DFT results

Calculations on an O vacancy holding one H in amorphous InGaZnO4 of low density (5.53 g/cm³) (charge 0, with H bonded to Ga at 1.55 Å, and 2.73 Å from the nearest O) with r2SCAN meta-GGA (remark: a learned potential made the glass) yield a net charge on H by Bader partitioning of -0.38 e.